DFT results

According to r2SCAN+rVV10, P4 S3 Sc8 Se1 (Fmm2, orthorhombic) (remark: doubtful: it includes the strain energy of another functional's geometry) has an excess enthalpy over a mechanical mixture of Pmmn Sc2PSe and Pmmn Sc2PS of 3.311 meV per atom.